First-principles data

B2GP-PLYP-D3(BJ)//ωB97X-D3(BJ) predicts that the gas-phase dissociative electron attachment e⁻ + MoCp(CO) → Mo(CO) + Cp⁻ (remark: not checked against measurements; a ground state's spin is unsure; spin-contaminated) has a thermochemical onset at 0 K of 2.73 eV.
LAK on r²SCAN geometries predicts that an O atom (bonded to 4 In; 3.21 Å from the defect) at interstitial H (charge +1; as a hydroxyl; nearest metals Ga at 2.4 Å, In at 2.6 Å, In at 2.6 Å, Zn at 2.7 Å and In at 2.8 Å) in a-InGaZnO (In:Ga:Zn = 3:1:2) (remark: such values missed their lab check; a learned potential made the glass) has an electric quadrupole coupling constant C_Q of the O-17 nucleus of 1.54 MHz.
r²SCAN+rVV10 predicts that one CO molecule in hydrogenated amorphous carbon (a-C:H) with 36% H (modelled as C96H54) (remark: not checked against measurements; the glass is a bond-switching model; for the intact gas, which may also react with the glass) has a median over 5 cells of the minimum solution energy (relative to the free gas, negative if bound) of -0.33 eV and an incorporation energy with zero-point correction at the most stable site (from the free gas, negative if exothermic, median over 5 cells) of -0.31 eV.
rev-vdW-DF2 gives NH₂/t-MoSi₂(112), Si-terminated surface (1.24 nm² cell) (remark: the surface itself rearranges; at best metastable in rev-vdW-DF2) a work function at an adsorbate density of 16.9 nm⁻² of 2.26 eV, a mean Bader charge per adsorbate at 16.9 per nm² of -0.78 e, a work function at an adsorbate density of 17.7 nm⁻² of 1.99 eV and a mean Bader charge per adsorbate at 17.7 per nm² of -0.79 e.
r²SCAN+rVV10 gives the etch step Cl2(g) → Cl (near the surface, with no covalent bond to it) + Cl (on a further Si), with none of the surface's bonds parted (the first reaction of Cl2 near the Si-Si back bond of (*Si)SiCl3; once the site has reacted with 2 Cl2) on Si0.5Ge0.5(100)-(2×1), with one Cl on each dimer atom (1.22 nm² cell) (remark: this method missed its lab check on barriers; a higher saddle may lie on the way; a lower path may exist; another bond may react more easily; includes the strain of a crowded layer; one random arrangement of the alloy) an E_a from the adsorbed state of 1.04 eV, a TS energy relative to separated reactants of 0.84 eV, a reverse barrier of 0.08 eV and a highest overall barrier between any state and a later state on the energy profile of 1.04 eV.
DFT (r2SCAN) gives interstitial Ag in TaC [Fm-3m] (remark: not checked against measurements; it pushes an atom of C off its site) a heat of solution of Ag from bulk silver of 10.76 eV.
r²SCAN ΔSCF on r²SCAN+rVV10 geometries gives a C atom (bonded to 2 H, and to 2 Si of the surface) of intact adsorbed CH2 on unpassivated silicon (100) in the p(2×2) tilted-dimer structure (coverage 0.85 per nm²) an E_B(C 1s) (adsorbate-free surface E_vac = 0, calibrated to one experimental line) of 288.60 eV.
r²SCAN-D4//ωB97X-D3(BJ) gives the dissociation of gaseous Ru(OH)₄ into Ru(OH)₃ and OH (remark: not checked against measurements) a 0 K bond dissociation energy of 2.99 eV.
PBEsol (partly with r²SCAN force constants) + T-matrix and Boltzmann transport predicts that As on B's site in BN [F-43m] (neutral, 1e20 defects/cm³) (remark: the same calculation in r2SCAN missed its lab check; from a small supercell, whose images affect the defect strongly) has a suppression of the phonon thermal conductivity at 300 K of 69 % and a defect contribution to the thermal resistivity at 300 K of 2.6 m K/kW.
LAK on r²SCAN geometries gives an O atom (bonded to 2 Ga and 1 Zn; to 1 In, 2 Ga and 1 Zn without the defect; 3.73 Å from the defect) at an O vacancy (charge 0; the missing O was bonded to 2 In and 1 Ga; nearest metals In at 1.6 Å, In at 1.8 Å, Ga at 2.8 Å, In at 3.2 Å and In at 3.9 Å) in a-InGaZnO (In:Ga:Zn = 4:1:1) (remark: such values missed their lab check; a learned potential made the glass; includes a lasting rearrangement of the glass) an electric quadrupole coupling constant C_Q of the O-17 nucleus of 4.32 MHz.
RPBE-D3//r²SCAN+rVV10 predicts that Ta(NtBu)(NEt2)3 adsorbed on fluorinated monoclinic HfO2(-111), with 18.3 F per nm² (coverage 0.57 per nm², intact) (remark: not checked against measurements; the surface is metastable, as it has a lower form; a bond of the surface opens) has an adsorption energy (negative if bound) of -1.92 eV.
ωB97X-D3(BJ) gives gaseous PtMe3(OH) (name: hydroxotrimethylplatinum) a largest C–Pt–O bond angle of 141 °.